First-principles data

the reaction Ni(Me-amd)* → Ni* + Me-amd* on Ni/Si-terminated NiSi(111), Me-amd: N,N'-dimethylacetamidinate by harmonic transition-state theory on r2SCAN+rVV10//rev-vdW-DF2 (remark: the same calculation in rev-vdW-DF2 missed its lab check on barriers) => log10 of the forward rate constant in s⁻¹ (200 °C) 5.4, log10 of the forward rate constant in s⁻¹ (300 °C) 6.6, log10 of the forward rate constant in s⁻¹ (400 °C) 7.4, log10 of the backward rate constant in s⁻¹ (300 °C, per site at unit coverages) 6.2
freestanding (101)-oriented tetragonal HfO$_2$ (P42/nmc) thin film with a thickness of 2 cation layers, indexed on a 3.6 × 3.6 × 5.2 Å cell, with 4 × (O replaced by 2 F) on each face per 45 Å² cell by HSE06 on r2SCAN+rVV10 geometries (remark: not checked against measurements) => energy of the crystal that it was cut from relative to the bulk monoclinic (P21/c) phase 154.7 meV per cation